monoclinic indium gallium zinc oxide (InGaZnO4) (P2/m), complex of a Si-for-Ga substitution and a missing Ga atom (Si_Ga–V_Ga), Ga and Zn ordered in rows, charge -1, spin 1/2, about C1 symmetry, nucleus: Zn with 4 O at 1.97 to 2.00 Å, 2.0 Å from the atom with the most spin by DFT-HSE06 (remark: this charge is never the stable one; the isotropic part lacks core polarization) => isotropic ⁶⁷Zn hyperfine coupling a -15.7 MHz, axial ⁶⁷Zn hyperfine coupling b (A∥ = a + 2b) -1.22 MHz
B4 ZnO, complex of a Mg-for-Zn substitution and a missing Zn atom (Mg_Zn–V_Zn), charge +1, spin 3/2, about Cs symmetry, nucleus: Zn with 4 O at 1.94 to 2.01 Å, 2.01 Å from the atom with the most spin, mean of 2 alike by r2SCAN on HSE06 geometries (remark: the isotropic part lacks core polarization) => isotropic ⁶⁷Zn hyperfine coupling a -7.43 MHz, axial ⁶⁷Zn hyperfine coupling b (A∥ = a + 2b) 0.93 MHz